First-principles data

aqueous-phase H2SO5 oxidation of the SiHF2-SiH3 cluster model of Si at its Si-Si bond, +3 explicit H2O, [preassociated etchant] = 1 M, stepwise oxidation | r2SCAN-D4/SMD//B3LYP-D4 (remark: this method missed its lab check; the change with temperature is unreliable) | log10 of the pseudo-first-order Eyring rate constant per bond in s⁻¹ at 80 °C and 1 mol/L preassociated etchant 5.7 | log10 of the pseudo-first-order Eyring rate constant per bond in s⁻¹ at 130 °C and 1 mol/L preassociated etchant 5.5
Si-O bond-breaking step in wet etching of low-k OSG (modeled by the Si(CH3)2(OH)-OSi(OH)3 cluster) by HF plus H3O⁺ in water, direct reaction with 1 M pre-associated etchant without forming an adduct, 3 extra explicit solvent waters | LC-ωPBE-D3(BJ)/SMD//B3LYP-D4 (remark: this method missed its lab check) | log10 of the pseudo-first-order Eyring rate constant per bond in s⁻¹ at 25 °C and 1 mol/L preassociated etchant -0.5
GeF3-NH2 + H2O2 reaction (aq, Ge–N cleavage, O–O retained, cluster model of oxidized Ge nitride surface), 3 additional explicit H₂O, etchant at 1 mol L⁻¹, associative reaction path | LC-ωPBE-D3(BJ)/SMD//B3LYP-D4 (remark: this method missed its lab check; the change with temperature is unreliable) | log10 of the Eyring rate constant per bond (s⁻¹) at 80 °C and 1 M etchant -0.2
the aqueous oxidation of the Si-Sb bond of SiH2(OH)-SbH2 (a cluster model of antimony-doped silicon) by peracetic acid, 3 further explicit waters, etchant at 1 mol/L, multistep oxidation | ωB97M-V/SMD//B3LYP-D4 (remark: this method missed its lab check) | log10 of the Eyring rate constant per bond (s⁻¹) at 25 °C and 1 M etchant -2.3 | log k2 (Eyring, per bond, k2 in M⁻¹ s⁻¹, 25 °C, infinite dilution) -2.3
GeH(SiH3)2-SiH3 Ge-Si bond oxidation by peracetic acid (PAA) with HF in water, cluster model of SiGe, +3 explicit H2O, [preassociated etchant] = 1 M, one-step oxidation | ωB97M-V/C-PCM//B3LYP-D4 (remark: this method missed its lab check; the change with temperature is unreliable; ωB97M-V's barriers for Ge and SiGe are far above those from measured etch rates) | log10 of the pseudo-first-order Eyring rate constant per bond in s⁻¹ at 80 °C and 1 mol/L preassociated etchant -7.7
aqueous oxidation of the Si-H bond of SiH(CH3)2-H (a cluster model of hydrogen-rich SiC or SiCO) by H2O2, concerted oxidation with 3 additional explicit waters, etchant concentration 1 mol L⁻¹ | r2SCAN-D4/SMD//B3LYP-D4 (remark: this method missed its lab check; the change with temperature is unreliable; another saddle is lower in this method) | log10 of the Eyring rate constant per bond (s⁻¹) at 80 °C and 1 M etchant -5.2
the aqueous cleavage of the Si-N bond of Si(NHSiH3)2(NH2)-NHSiH3 (a cluster model of silicon nitride) by HO2⁻ (keeping its O-O bond), 3 further explicit waters, etchant at 1 mol/L, associative path | ωB97M-V/C-PCM//B3LYP-D4 (remark: this method missed its lab check; the change with temperature is unreliable; ωB97M-V's Si-N barriers are far below those from measured etch rates) | log10 of the Eyring rate constant per bond (s⁻¹) at 80 °C and 1 M etchant 2.6
NH3-promoted aqueous-phase hydrolysis of the Sn-O linkage in the Sn(OH)3-OSn(OH)3 cluster representing SnO2, hydrolysis in 1 M etchant with 3 extra explicit solvent waters | PBE0-D3(BJ)/SMD//B3LYP-D4 (remark: this method missed its lab check; the change with temperature is unreliable; the metal has fewer neighbors than in many solids, so may react far more easily than its film; the metal may hold too few waters; ωB97M-V's barriers on metals are below measured ones; forms with a further bridge, which can be much lower, were left out) | log10 of the Eyring rate constant per bond (s⁻¹) at 80 °C and 1 M etchant 6.2
the aqueous cleavage of the Si-O bond of Si(OH)3-OB(OH)3⁻ (a cluster model of borosilicate glass) by HO2⁻ (keeping its O-O bond), 3 further explicit waters, etchant at 1 mol/L, associative path | ωB97M-V/C-PCM//B3LYP-D4 (remark: this method missed its lab check; the change with temperature is unreliable; continuum solvation is poor at so high a charge) | log10 of the Eyring rate constant per bond (s⁻¹) at 80 °C and 1 M etchant 2.9
the aqueous cleavage of the Si-Si bond of SiHF-Si on an edge of a ten-atom cage cut from silicon and capped with H, as on a (100) face (a cluster model of silicon) by OH⁻ with N(CH3)4⁺, 3 further explicit waters, etchant at 1 mol/L, its parts already together, associative path | LC-ωPBE-D3(BJ)/SMD//B3LYP-D4 (remark: this method missed its lab check; the change with temperature is unreliable; rough, as its top isn't a saddle) | log10 of the pseudo-first-order Eyring rate constant per bond in s⁻¹ at 80 °C and 1 mol/L preassociated etchant 7.6
hydrolysis of the Sc–O bond in the Sc2O3 cluster model ScF2(H2O)-OSc(OH)2(H2O) by H2O in aqueous solution, pure-water hydrolysis, 3 explicit water molecules added | r2SCAN-D4/SMD//B3LYP-D4 (remark: this method missed its lab check; the change with temperature is unreliable; the metal has fewer neighbors than in many solids, so may react far more easily than its film; the metal may hold too few waters; ωB97M-V's barriers on metals are below measured ones; forms with a further bridge, which can be much lower, were left out) | log10 of the per-bond transition state theory rate in s⁻¹ at 80 °C in pure H2O 6.4 | log10 of the per-bond transition state theory rate in s⁻¹ at 160 °C in pure H2O 7.3
scission by aqueous HF2⁻ of the Ge–N bond in a GeF3-NHGe(OH)3 cluster modeling the oxidized surface of germanium nitride, 3 additional explicit H₂O, etchant at 1 mol L⁻¹, associative reaction path | r2SCAN-D4/SMD//B3LYP-D4 (remark: this method missed its lab check; the change with temperature is unreliable) | log10 of the Eyring rate constant per bond (s⁻¹) at 80 °C and 1 M etchant 5.0
aqueous Ti(OH)F2-OTi(OH)3 + HF + H3O⁺ reaction (Ti–O cleavage, TiO2 cluster model), pathway with the new ligand coordinating to the metal first, 3 additional explicit waters, preformed etchant complex at 1 mol/L | ωB97M-V/C-PCM//B3LYP-D4 (remark: this method missed its lab check; the change with temperature is unreliable; the metal has fewer neighbors than in many solids, so may react far more easily than its film; the metal may hold too few waters; ωB97M-V's barriers on metals are below measured ones; forms with a further bridge, which can be much lower, were left out) | log10 of the pseudo-first-order Eyring rate constant per bond in s⁻¹ at 80 °C and 1 mol/L preassociated etchant 3.4
aqueous cleavage of the Ge-O bond of Ge(GeH3)2(OH)-OGeH3 (a cluster model of germanium's native oxide) by F⁻, 3 additional explicit H₂O, etchant at 1 mol L⁻¹, associative reaction path | ωB97M-V/C-PCM//B3LYP-D4 (remark: this method missed its lab check; the change with temperature is unreliable) | log10 of the Eyring rate constant per bond (s⁻¹) at 80 °C and 1 M etchant 2.4
the aqueous cleavage of the Si-O bond of Si(OH)3-OAl(OH)2(H2O) (a cluster model of a silicate of Al) by HF, 3 further explicit waters, etchant at 1 mol/L, associative path | r2SCAN-D4/SMD//B3LYP-D4 (remark: this method missed its lab check; the change with temperature is unreliable; the metal has fewer neighbors than in many solids, so may react far more easily than its film; the metal may hold too few waters; forms with a further bridge, which can be much lower, were left out) | log10 of the Eyring rate constant per bond (s⁻¹) at 80 °C and 1 M etchant 6.2
Si-Si bond oxidation in an aqueous medium with ClO⁻ as the oxidant (silicon represented by a Si(SiH3)3-SiH3 cluster), stepwise oxidative pathway, 1 M etchant, 3 added explicit waters | LC-ωPBE-D3(BJ)/SMD//B3LYP-D4 (remark: this method missed its lab check; the change with temperature is unreliable; only the oxidant's O transfer was searched, and its Cl transfer may be much faster) | log10 of the Eyring rate constant per bond (s⁻¹) at 80 °C and 1 M etchant 0.3
aqueous-phase scission of the zinc–selenium bond in Zn(OH)(H2O)2-SeH (a molecular model for ZnSe) by HF, 3 additional explicit H₂O, etchant at 1 mol L⁻¹, path starting with binding of the new group at the metal center | PBE0-D3(BJ)/SMD//B3LYP-D4 (remark: this method missed its lab check; the change with temperature is unreliable; the metal has fewer neighbors than in many solids, so may react far more easily than its film; the metal may hold too few waters; ωB97M-V's barriers on metals are below measured ones) | log10 of the Eyring rate constant per bond (s⁻¹) at 80 °C and 1 M etchant 4.0
aqueous-phase scission of the hafnium–oxygen bond in Hf(OH)3-OHf(OH)3 (a molecular model for HfO2) by H3PO4, 3 additional explicit H₂O, etchant at 1 mol L⁻¹, path starting with binding of the new group at the metal center | r2SCAN-D4/SMD//B3LYP-D4 (remark: this method missed its lab check; the change with temperature is unreliable; the metal has fewer neighbors than in many solids, so may react far more easily than its film; the metal may hold too few waters; ωB97M-V's barriers on metals are below measured ones; forms with a further bridge, which can be much lower, were left out) | log10 of the Eyring rate constant per bond (s⁻¹) at 80 °C and 1 M etchant 5.7
OH⁻-mediated Mo–O bond scission in the MoO3 model cluster MoO2(OH)-OMoO2OH in water, etchant 1 mol dm⁻³, 1 additional explicit solvent water, hydrolytic cleavage | LC-ωPBE-D3(BJ)/SMD//B3LYP-D4 (remark: this method missed its lab check; the change with temperature is unreliable; the metal has fewer neighbors than in many solids, so may react far more easily than its film; the metal may hold too few waters; with so few waters the barrier may be far off; ωB97M-V's barriers on metals are below measured ones; forms with a further bridge, which can be much lower, were left out) | log10 of the Eyring rate constant per bond (s⁻¹) at 80 °C and 1 M etchant 10.8
Sn–O bond cleavage in Sn(OH)3-OSn(OH)3 (a cluster model of SnO2) by H2O2 in aqueous solution with the reagent's O–O bond left intact, 3 additional explicit H₂O, etchant at 1 mol L⁻¹, path starting with binding of the new group at the metal center | r2SCAN-D4/SMD//B3LYP-D4 (remark: this method missed its lab check; the change with temperature is unreliable; the metal has fewer neighbors than in many solids, so may react far more easily than its film; the metal may hold too few waters; ωB97M-V's barriers on metals are below measured ones; forms with a further bridge, which can be much lower, were left out) | log10 of the Eyring rate constant per bond (s⁻¹) at 80 °C and 1 M etchant 7.1
Si-Si bond oxidation in an aqueous medium with ClO⁻ as the oxidant (silicon represented by a SiH2F-SiH3 cluster), stepwise oxidative pathway, 1 M etchant, 3 added explicit waters | DLPNO-CCSD(T)/CBS//B3LYP-D4 plus ωB97M-V/SMD solvation (remark: this method missed its lab check; the change with temperature is unreliable; rough, as its top isn't a saddle; only the oxidant's O transfer was searched, and its Cl transfer may be much faster) | log10 of the Eyring rate constant per bond (s⁻¹) at 80 °C and 1 M etchant 4.8
W–O scission in WO3 by NH2OH(aq) (attacking atom: O, cluster model: WO2(OH)-OWO2OH), 3 additional explicit H₂O, etchant at 1 mol L⁻¹, path starting with binding of the new group at the metal center | LC-ωPBE-D3(BJ)/SMD//B3LYP-D4 (remark: this method missed its lab check; the change with temperature is unreliable; the metal has fewer neighbors than in many solids, so may react far more easily than its film; the metal may hold too few waters; ωB97M-V's barriers on metals are below measured ones; forms with a further bridge, which can be much lower, were left out) | log10 of the Eyring rate constant per bond (s⁻¹) at 80 °C and 1 M etchant 6.5
breaking of the Si-Si bond in the anionic cluster Si(OH)3-SiH2BH3⁻ by HF2⁻ in water (B-doped silicon modelled as a cluster), 3 additional explicit H₂O, etchant at 1 mol L⁻¹, associative reaction path | r2SCAN-D4/SMD//B3LYP-D4 (remark: this method missed its lab check; the change with temperature is unreliable; continuum solvation is poor at so high a charge) | log10 of the Eyring rate constant per bond (s⁻¹) at 80 °C and 1 M etchant -5.8
aqueous cleavage of the Ge-Ge bond of Ge(OGeH3)2(GeH3)-GeH3 (a cluster model of germanium under its native oxide) by water, model with 3 extra explicit waters, reacting associatively in pure water | r2SCAN-D4/SMD//B3LYP-D4 (remark: this method missed its lab check; the change with temperature is unreliable; ωB97M-V's barriers for Ge and SiGe are far above those from measured etch rates) | log10 of the per-bond transition state theory rate in s⁻¹ at 80 °C in pure H2O -7.3 | log10 of the per-bond transition state theory rate in s⁻¹ at 160 °C in pure H2O -5.4
HF2⁻-mediated Si–N bond scission in the SiCN model cluster SiF3-N(CH3)SiH3 in water, 3 additional explicit H₂O, etchant at 1 mol L⁻¹, associative reaction path | LC-ωPBE-D3(BJ)/SMD//B3LYP-D4 (remark: this method missed its lab check; the change with temperature is unreliable; ωB97M-V's Si-N barriers are far below those from measured etch rates) | log10 of the Eyring rate constant per bond (s⁻¹) at 80 °C and 1 M etchant 5.9
acid hydrolysis of the Ge-H bond of Ge(SiH3)3-H (a cluster model of SiGe) with H3O⁺ in aqueous solution, 3 additional explicit water molecules, 1 M etchant, direct pathway without adduct formation | r2SCAN-D4/SMD//B3LYP-D4 (remark: this method missed its lab check; the change with temperature is unreliable; ωB97M-V's barriers for Ge and SiGe are far above those from measured etch rates) | log10 of the Eyring rate constant per bond (s⁻¹) at 80 °C and 1 M etchant -9.5 | log10 of the Eyring rate constant per bond (s⁻¹) at 160 °C and 1 M etchant -6.9
aqueous-phase Si–N bond breaking by H3PO4 in silicon nitride modeled by the SiF3-NHSiH3 cluster, no extra explicit waters, [etchant] = 1 mol/L, by an associative mechanism | PBE0-D3(BJ)/SMD//B3LYP-D4 (remark: this method missed its lab check; the change with temperature is unreliable; ωB97M-V's Si-N barriers are far below those from measured etch rates) | log10 of the Eyring rate constant per bond (s⁻¹) at 80 °C and 1 M etchant 7.1 | log10 of the Eyring rate constant per bond (s⁻¹) at 160 °C and 1 M etchant 6.7
aqueous-phase H2O2 oxidation of the Si(OH)3-SiH(SiH3)2 cluster model of Si at its Si-Si bond, stepwise oxidative pathway, 1 M etchant, 3 added explicit waters | LC-ωPBE-D3(BJ)/SMD//B3LYP-D4 (remark: this method missed its lab check; the change with temperature is unreliable) | log10 of the Eyring rate constant per bond (s⁻¹) at 80 °C and 1 M etchant -7.4
the aqueous cleavage of the Hf-O bond of Hf(OH)3-OAl(OH)2(H2O) (a cluster model of doped or mixed HfO2) by H3PO4, 3 further explicit waters, etchant at 1 mol/L, a path on which the metal first binds the new group | PBE0-D3(BJ)/SMD//B3LYP-D4 (remark: this method missed its lab check; the change with temperature is unreliable; the metal has fewer neighbors than in many solids, so may react far more easily than its film; the metal may hold too few waters; ωB97M-V's barriers on metals are below measured ones; forms with a further bridge, which can be much lower, were left out) | log10 of the Eyring rate constant per bond (s⁻¹) at 80 °C and 1 M etchant 6.9 | log10 of the Eyring rate constant per bond (s⁻¹) at 160 °C and 1 M etchant 7.9
aqueous cleavage of the Zn-O bond of Zn(OH)(H2O)2-OZn(OH)(H2O)2 (a cluster model of an oxide of In, Ga, Zn or Sn, such as IGZO or ITO) by water (helped by NH3), hydrolysis in 1 M etchant with 3 extra explicit solvent waters | LC-ωPBE-D3(BJ)/SMD//B3LYP-D4 (remark: this method missed its lab check; the metal has fewer neighbors than in many solids, so may react far more easily than its film; the metal may hold too few waters; ωB97M-V's barriers on metals are below measured ones; forms with a further bridge, which can be much lower, were left out) | log10 of the Eyring rate constant per bond (s⁻¹) at 25 °C and 1 M etchant 1.4
breaking of the Ge-O bond of GeF3-OSi(OH)3 by water in aqueous solution (a model cluster for germanium silicate), model with 3 extra explicit waters, reacting associatively in pure water | PBE0-D3(BJ)/SMD//B3LYP-D4 (remark: this method missed its lab check; the change with temperature is unreliable) | log10 of the per-bond transition state theory rate in s⁻¹ at 80 °C in pure H2O 6.2 | log10 of the per-bond transition state theory rate in s⁻¹ at 160 °C in pure H2O 7.3
Si–O bond cleavage in Si(OSiH3)(OH)F-OSiH3 (SiO2 cluster model) by HF2⁻ and NH4⁺ in aqueous solution, 3 extra explicit H2O, [preassociated etchant] = 1 M, associative mechanism | ωB97M-V/C-PCM//B3LYP-D4 (remark: this method missed its lab check; the change with temperature is unreliable) | log10 of the pseudo-first-order Eyring rate constant per bond in s⁻¹ at 80 °C and 1 mol/L preassociated etchant 4.9